First-principles data

## K2AgSbO4 (space group I-4), -2% biaxial strain in the (001) plane
r2SCAN+SOC results
mean atomic volume: 18.1 Å^3/atom

## Sr2Ca2Pb2P2BiSb (space group Cm)
PBEsol results
remark: without LO-TO splitting
maximum zone-center phonon frequency (no LO-TO splitting): 242 cm-1

## trigonal Ba3Al3Ge2SbO14 (space group P321, No. 150)
SevenNet-l3i5+D3(BJ) (machine-learned potential) results
mean atomic volume: 14.4 Å^3/atom

## orthorhombic InGa2AlAs4 (space group Pmm2, No. 25)
GW (G₀W₀@PBEsol) results
calculated electronic band gap: 1.17 eV

## orthorhombic RhPt (space group Pmmn, No. 59)
PBEsol results
density of states within about 0.2 eV of the Fermi energy: 1.650 states/eV per atom
⟨vF⟩: 3.345 10⁵ m/s
Drude plasma energy ħω_p averaged over directions: 7.711 eV
direction-averaged ρλ: 3.968 10⁻¹⁶ Ω m²
energy relative to the P4/mmm phase: -2.35 meV/atom

## tetragonal B2AsN (space group P-4m2, No. 115), pressure: 2 GPa
B3PW91 results
calculated electronic band gap: 1.22 eV

## TiV3C4 (space group Pmm2)
PET-MAD-S 1.6 (machine-learned potential) results
θD from elastic constants: 628.2 K

## rhombohedral InAl4P4As (space group R3m, No. 160), under uniaxial strain of +2% in the [1-100] direction
PBEsol results
static εr: 11.4